Relaxed structures from a DFT study of the reaction O-H* + InCp → O-In* + CpH (first ligand exchange) on amorphous InGaZnO4 with 6.9 OH per nm²

They can include metastable forms, forms that only their symmetry keeps from distorting, and reference structures, such as a clean host or a free molecule. Many lattices were held, and may come from another functional. Learned potentials proposed many of the starting structures, and made any amorphous part.

A slab (12 Ga, 13 H, 13 In, 55 O and 12 Zn atoms), relaxed in r2SCAN+rVV10 with the first 49 atoms held:
105
Lattice="10.829 0 0 0.3179 10.7511 0 0 0 30" pbc="T T F"
H 6.159 1.301 6.038
H 9.985 6.903 6
O 6.706 1.677 6.732
H 1.831 8.44 6.737
O 10.09 6.826 6.95
O 8.868 9.608 7.05
H 6.772 5.285 7.134
O 2.513 8.651 7.381
H 3.297 10.146 7.561
Zn 3.717 7.121 7.902
Zn 6.086 3.032 8.03
O 6.423 4.947 7.963
O 2.601 5.678 8.016
In 7.698 0.346 8.124
Zn 0.766 6.134 8.088
Ga 9.493 8.29 8.071
O 3.888 10.652 8.162
O 5.386 7.717 8.442
O 4.489 2.702 9.114
O 0.259 7.92 9.051
O 1.716 3.176 9.243
Zn 1.709 9.127 9.236
Ga 4.83 9.322 9.173
O 7.258 2.042 9.269
In 2.622 1.39 9.402
H 9.552 5.044 9.396
O 10.501 5.272 9.447
O 6.345 10.305 9.376
O 8.415 7.617 9.45
In 3.377 4.463 9.578
In 6.727 6.307 9.645
O 9.246 10.389 9.787
O 0.994 0.127 9.881
O 3.435 8.629 10.243
In 5.629 1.426 10.6
O 8.09 4.944 10.619
O 4.987 5.459 10.582
Ga 10.218 0.599 10.681
O 9.913 2.411 10.734
Zn 8.079 2.971 10.749
In 10.23 7.105 10.838
In 7.68 9.351 10.783
In 0.573 3.853 10.89
O 3.678 0.929 11.12
O 2.184 5.177 11.183
Zn 4.381 7.154 11.381
O 6.287 7.765 11.385
O 6.467 2.804 11.964
Zn 2.419 8.977 11.968
O 0.547 8.522 11.887
O 6.573 0.066 11.985
O 1.55 2.371 12.163
O 10.406 5.535 12.217
Zn 5.669 4.575 12.287
Ga 8.679 4.977 12.448
O 9.958 0.355 12.534
O 8.733 8.302 12.492
Ga 2.909 1.201 12.87
O 3.311 7.328 12.91
Ga 7.059 7.531 13.077
Ga 10.235 9.341 13.091
O 8.905 3.298 13.224
O 7.172 5.705 13.225
In 2.307 5.435 13.289
O 3.093 10.11 13.294
In 10.757 2.196 13.49
In 6.567 1.281 13.602
O 4.277 4.632 13.67
O 4.454 1.668 13.902
O 6.002 8.391 14.3
Zn 4.055 8.546 14.279
O 1.574 1.266 14.519
O 1.006 4.048 14.554
Ga 4.761 3.268 14.776
O 1.346 6.602 14.837
O 10.733 9.574 14.85
O 7.488 0.021 15.021
O 6.623 2.945 15.041
Ga 8.423 3.408 15.049
Zn 1.871 10.157 14.972
H 1.855 7.34 15.275
O 9.746 2.149 15.501
O 9.139 5.032 15.513
Ga 6.935 9.267 15.641
Zn 9.259 0.324 15.741
Ga 0.247 5.369 15.767
O 2.828 8.701 15.777
In 1.576 2.534 16.142
O 8.245 8.081 16.115
O 3.682 3.191 16.312
Zn 10.283 8.472 16.407
Ga 8.536 6.349 16.71
O 5.629 9.858 16.833
H 3.73 3.972 16.877
H 5.491 0.039 17.017
O 10.374 6.683 17.018
O 1.004 4.279 17.197
O 1.712 0.76 17.287
O 10.23 10.2 17.396
H 0.833 0.452 17.58
In 3.377 9.413 17.745
O 7.298 5.583 17.764
H 0.569 4.343 18.053
H 9.675 10.21 18.182
H 6.791 6.233 18.261

A slab (12 Ga, 13 H, 13 In, 55 O and 12 Zn atoms), relaxed in r2SCAN+rVV10 with the first 49 atoms held:
105
Lattice="10.829 0 0 0.3179 10.7511 0 0 0 30" pbc="T T F"
H 6.159 1.301 6.038
H 9.985 6.903 6
O 6.706 1.677 6.732
H 1.832 8.44 6.737
O 10.09 6.826 6.95
O 8.868 9.608 7.05
H 6.772 5.285 7.134
O 2.513 8.651 7.381
H 3.297 10.146 7.561
Zn 3.717 7.121 7.902
Zn 6.086 3.032 8.03
O 6.423 4.947 7.963
O 2.601 5.678 8.016
In 7.698 0.346 8.124
Zn 0.766 6.134 8.088
Ga 9.493 8.29 8.071
O 3.888 10.652 8.162
O 5.386 7.717 8.442
O 4.489 2.702 9.114
O 0.259 7.92 9.051
O 1.716 3.176 9.243
Zn 1.709 9.127 9.236
Ga 4.83 9.322 9.173
O 7.258 2.042 9.269
In 2.622 1.39 9.402
H 9.552 5.044 9.396
O 10.501 5.272 9.447
O 8.415 7.617 9.45
O 6.345 10.305 9.376
In 3.377 4.463 9.578
In 6.727 6.307 9.645
O 9.246 10.39 9.787
O 0.994 0.127 9.881
O 3.435 8.628 10.243
In 5.629 1.426 10.6
O 8.09 4.944 10.619
O 4.987 5.459 10.582
Ga 10.218 0.599 10.681
O 9.913 2.411 10.734
Zn 8.079 2.971 10.749
In 10.23 7.105 10.838
In 7.68 9.351 10.783
In 0.573 3.853 10.89
O 3.678 0.929 11.12
O 2.184 5.177 11.183
Zn 4.381 7.154 11.381
O 6.286 7.765 11.385
O 6.467 2.804 11.964
Zn 2.419 8.978 11.968
O 0.551 8.522 11.883
O 6.565 0.067 11.992
O 10.422 5.546 12.216
O 1.533 2.35 12.264
Zn 5.676 4.571 12.283
Ga 8.691 4.985 12.447
O 9.981 0.358 12.541
O 8.745 8.308 12.472
Ga 2.933 1.227 12.846
O 3.28 7.355 12.895
Ga 7.082 7.539 13.082
Ga 10.242 9.347 13.088
O 8.924 3.303 13.179
O 7.172 5.713 13.211
In 2.279 5.45 13.285
O 2.98 10.167 13.325
In 6.519 1.277 13.619
In 10.76 2.176 13.618
O 4.246 4.656 13.613
O 4.416 1.707 13.895
O 5.972 8.463 14.201
Zn 4.073 8.609 14.166
O 1.016 4.088 14.547
O 1.478 1.291 14.834
Ga 4.733 3.344 14.789
O 1.277 6.641 14.824
O 10.727 9.582 14.852
O 6.586 2.975 14.982
Ga 8.365 3.429 14.986
Zn 1.81 10.169 14.995
O 7.354 0.038 15.111
H 1.825 7.274 15.33
O 9.098 5.061 15.393
O 9.592 2.136 15.468
Ga 6.868 9.222 15.641
Ga 10.987 5.382 15.738
Zn 9.148 0.341 15.8
O 8.232 8.006 15.81
O 2.91 8.746 15.763
In 1.84 2.786 16.183
O 3.862 3.318 16.38
Zn 10.186 8.461 16.357
H 3.523 8.968 16.485
Ga 8.455 6.346 16.6
O 5.549 9.309 16.912
O 10.278 6.688 16.995
O 0.682 4.232 17.176
O 10.076 10.136 17.382
O 7.164 5.647 17.627
H 5.74 9.957 17.602
H 6.449 6.274 17.776
O 2.404 1.607 17.863
In 4.641 1.896 17.867
H 0.826 4.625 18.041
H 9.538 10.157 18.178
H 1.822 0.96 18.274

A slab (12 Ga, 13 H, 13 In, 55 O and 12 Zn atoms), relaxed in r2SCAN+rVV10 with the first 49 atoms held:
105
Lattice="10.829 0 0 0.3179 10.7511 0 0 0 30" pbc="T T F"
H 6.159 1.301 6.038
H 9.985 6.903 6
O 6.706 1.677 6.732
H 1.832 8.44 6.737
O 10.09 6.826 6.95
O 8.868 9.609 7.05
H 6.772 5.285 7.134
O 2.513 8.651 7.381
H 3.297 10.146 7.561
Zn 3.717 7.121 7.902
Zn 6.086 3.032 8.03
O 6.423 4.947 7.963
O 2.601 5.678 8.016
In 7.698 0.346 8.124
Zn 0.766 6.134 8.088
Ga 9.493 8.29 8.071
O 3.888 10.652 8.162
O 5.386 7.717 8.442
O 4.489 2.702 9.114
O 0.259 7.92 9.051
O 1.716 3.176 9.243
Zn 1.709 9.127 9.236
Ga 4.83 9.322 9.173
O 7.258 2.042 9.269
In 2.622 1.39 9.402
H 9.552 5.044 9.396
O 10.501 5.272 9.447
O 8.415 7.617 9.45
O 6.345 10.305 9.376
In 3.377 4.463 9.578
In 6.727 6.307 9.645
O 9.246 10.39 9.787
O 0.994 0.127 9.881
O 3.435 8.629 10.243
In 5.629 1.426 10.6
O 8.09 4.944 10.619
O 4.987 5.459 10.582
Ga 10.218 0.599 10.681
O 9.913 2.411 10.734
Zn 8.079 2.971 10.749
In 10.23 7.105 10.838
In 7.68 9.351 10.783
In 0.573 3.853 10.89
O 3.678 0.929 11.12
O 2.184 5.177 11.183
Zn 4.381 7.155 11.381
O 6.287 7.765 11.385
O 6.467 2.804 11.964
Zn 2.419 8.978 11.968
O 0.569 8.496 11.897
O 6.575 0.067 11.983
O 1.543 2.375 12.133
O 10.409 5.556 12.233
Zn 5.694 4.573 12.289
Ga 8.685 4.98 12.441
O 8.77 8.323 12.443
O 9.962 0.354 12.531
Ga 2.896 1.195 12.868
O 3.27 7.308 12.908
Ga 7.124 7.546 13.091
Ga 10.276 9.348 13.085
O 8.907 3.298 13.193
O 7.194 5.716 13.238
In 2.354 5.378 13.293
O 3.044 10.103 13.331
In 10.76 2.191 13.482
In 6.518 1.255 13.611
O 4.305 4.608 13.649
O 4.435 1.649 13.909
Zn 4.09 8.611 14.144
O 5.988 8.463 14.204
O 1.641 1.336 14.459
O 0.947 4.069 14.506
Ga 4.718 3.247 14.818
O 10.833 9.6 14.835
O 6.594 2.923 15.025
Ga 8.389 3.329 15.003
O 7.406 0.023 15.087
Zn 1.9 10.304 15.205
O 1.863 6.272 15.29
O 9.711 2.079 15.434
O 8.387 7.919 15.44
H 2.074 7.218 15.482
O 9.13 4.882 15.6
Ga 7.013 9.159 15.583
Zn 9.213 0.292 15.738
Ga 0.237 5.287 15.8
O 2.945 8.715 15.766
In 1.74 2.57 16.095
O 3.637 3.452 16.288
Zn 10.272 8.429 16.257
Ga 8.471 6.37 16.47
H 3.441 8.819 16.589
O 10.327 6.668 16.897
O 1.52 0.679 17.027
In 3.593 5.509 17.104
O 6.053 9.012 17.129
O 0.967 4.205 17.252
O 9.971 10.041 17.368
O 7.032 6.114 17.515
H 0.733 0.487 17.554
H 5.976 9.842 17.611
H 6.599 6.971 17.662
H 0.384 4.112 18.014
H 9.318 9.973 18.072

A slab (12 Ga, 13 H, 13 In, 55 O and 12 Zn atoms), relaxed in r2SCAN+rVV10 with the first 49 atoms held:
105
Lattice="10.829 0 0 0.3179 10.7511 0 0 0 30" pbc="T T F"
H 6.159 1.301 6.038
H 9.985 6.903 6
O 6.706 1.677 6.732
H 1.831 8.44 6.737
O 10.09 6.826 6.95
O 8.868 9.608 7.05
H 6.772 5.285 7.134
O 2.513 8.651 7.381
H 3.297 10.146 7.561
Zn 3.717 7.121 7.902
Zn 6.086 3.032 8.03
O 6.423 4.947 7.963
O 2.601 5.678 8.016
In 7.698 0.346 8.124
Zn 0.766 6.134 8.088
Ga 9.493 8.29 8.071
O 3.888 10.652 8.162
O 5.386 7.717 8.442
O 4.489 2.702 9.114
O 0.259 7.92 9.051
O 1.716 3.176 9.243
Zn 1.709 9.127 9.236
Ga 4.83 9.322 9.173
O 7.258 2.042 9.269
In 2.622 1.39 9.402
H 9.552 5.044 9.396
O 10.501 5.272 9.447
O 6.345 10.305 9.376
O 8.415 7.617 9.45
In 3.377 4.463 9.578
In 6.727 6.307 9.645
O 9.246 10.389 9.787
O 0.994 0.127 9.881
O 3.435 8.629 10.243
In 5.629 1.426 10.6
O 8.09 4.944 10.619
O 4.987 5.459 10.582
Ga 10.218 0.599 10.681
O 9.913 2.411 10.734
Zn 8.079 2.971 10.749
In 10.23 7.105 10.838
In 7.68 9.351 10.783
In 0.573 3.853 10.89
O 3.678 0.929 11.12
O 2.184 5.177 11.183
Zn 4.381 7.154 11.381
O 6.287 7.765 11.385
O 6.467 2.804 11.964
Zn 2.419 8.977 11.968
O 0.566 8.507 11.884
O 6.581 0.069 11.983
O 1.535 2.317 12.097
O 10.399 5.54 12.215
Zn 5.663 4.574 12.301
Ga 8.675 4.974 12.442
O 9.956 0.349 12.534
O 8.768 8.319 12.453
Ga 2.896 1.195 12.876
O 3.298 7.321 12.912
Ga 7.114 7.545 13.086
Ga 10.284 9.34 13.097
O 8.905 3.286 13.2
O 7.175 5.712 13.229
In 2.285 5.442 13.275
O 3.024 10.11 13.346
In 10.775 2.182 13.461
In 6.55 1.265 13.604
O 4.252 4.616 13.67
O 4.458 1.642 13.892
O 6 8.477 14.214
Zn 4.089 8.616 14.167
O 0.96 4.069 14.421
O 1.66 1.38 14.508
Ga 4.717 3.241 14.776
O 1.232 6.631 14.823
O 10.817 9.626 14.85
O 6.597 2.945 15.031
Ga 8.399 3.354 15.006
O 7.439 0.045 15.087
Zn 1.902 10.323 15.217
H 1.799 7.274 15.303
O 9.744 2.124 15.467
O 9.112 4.967 15.515
O 8.401 7.92 15.475
Ga 7.036 9.182 15.582
Ga 0.209 5.279 15.699
Zn 9.247 0.317 15.76
O 2.903 8.682 15.76
In 1.474 2.598 16.172
Zn 10.275 8.412 16.246
O 3.635 3.182 16.308
Ga 8.439 6.379 16.498
H 3.388 8.765 16.591
H 3.72 3.956 16.878
O 1.411 0.664 17.04
O 10.285 6.663 17.045
O 6.096 9.031 17.139
O 0.87 4.302 17.177
O 9.952 10.023 17.381
H 0.654 0.411 17.587
O 7.08 6.086 17.622
H 5.987 9.866 17.604
H 6.602 6.921 17.742
H 9.281 9.949 18.066
In 0.318 5.552 18.878
